At the r2SCAN meta-GGA level, a Zn atom (bonded to 4 O at 1.84 to 2.12 Å) in underdense amorphous InGaZnO₄ of density 5.53 g/cm³ (defect-free, quenched sample 3) (remark: such values missed their lab check; a learned potential made the glass) shows a C_Q(⁶⁷Zn) of -30.5 MHz and an electric-field-gradient (EFG) asymmetry η of 0.50.